First-principles data

crystal	space group	system	method	surface energy [J/m2]
Na2BeO2	I-42d	(103) surface	r²SCAN	0.21
NiIrTaTe2 (0 0 1)	Pnma	spin polarization neglected	r²SCAN+rVV10	0.23
FeCo3 (10-10)	P-6m2	-	r²SCAN	2.24
Sr4Nb5O15 (1 1 1)	C2/m	-	r²SCAN	1.16
V4MnFe3	Im-3m	(211) surface	r²SCAN	2.62
PdSe2O7	I4/m	(100) surface	r²SCAN+rVV10	0.33
Li3LaAs2 (01-11)	P-3m1	-	r²SCAN	0.63
Zn2(SeO3)(SeO4)	P1	(01-1) surface	r²SCAN	0.41
S (52-70)	R-3	-	r²SCAN+D4	0.16
NiTe2 (3 1 1)	Fd-3m	spin polarization neglected	r²SCAN+rVV10	0.60
ScCr6IrTe12 (0001)	P-31m	-	r²SCAN	0.38
MgPdTe (1 1 0)	F-43m	-	r²SCAN+rVV10	0.83
Sr2Mg3ZnP4 (1 1 -1)	Pm	-	r²SCAN	0.58
Ca4ScAsS4 (0 0 1)	P4/nmm	-	r²SCAN	0.49
LiBH4	P42/n	(210) surface	r²SCAN	0.15
L21 Fe2TiSi (3 1 1)	-	spin polarization neglected	r²SCAN	3.68
Sc3Co4Pd2In3 (1 0 1)	I4/mmm	-	r²SCAN	1.71
ScRhIr5SnB (0 1 1)	Imm2	-	r²SCAN	2.20
PbSn2 (1 0 0)	C2/m	-	r²SCAN	0.50
MgInGaSe4 (1 0 0)	I-4	-	r²SCAN+rVV10	0.65
Hf3Ta3Bi2 (11-23)	R32	-	r²SCAN	1.29
YIrW3O12	R-3	(02-21) surface	r²SCAN	0.77
LiGaBr4 (1 1 -1)	P2_1/c	-	r²SCAN+rVV10	0.17
ThIrCu	Pnma	(001) surface	r²SCAN	1.46